{"formula": "Al2BP3", "sg": "I-4m2", "xc": "PET-OMat-S (machine-learned potential)", "volume per atom [A^3/atom]": 17.6}
{"formula": "Ba₂SH₂", "sg": "No. 139", "xc": "DFT-HSE06", "volume per atom [A^3/atom]": 22.7}
{"formula": "PdZn₅", "sg": "No. 189", "xc": "DFT (LDA)", "volume per atom [A^3/atom]": 13.3}
{"formula": "PbSn₄SeTe₄", "sg": "No. 107", "xc": "DFT-r2SCAN", "volume per atom [A^3/atom]": 32.4}